First-principles data

The 9 O atoms (those within 4 Å of the defect) at an O vacancy (charge +2; the missing O was bonded to 1 In and 3 Zn; nearest metals Zn at 2.1 Å, Zn at 2.3 Å, In at 2.6 Å, Zn at 2.9 Å and Zn at 2.9 Å) in amorphous In-Zn oxide (In:Zn = 1:2) was studied in r²SCAN (remark: not checked against measurements; a learned potential made the glass; without the cell's charged background, about 0.2 eV higher per unit of positive charge), where its site-averaged initial-state O 1s CLBE shift relative to the same sites without the defect equals 0.20 eV.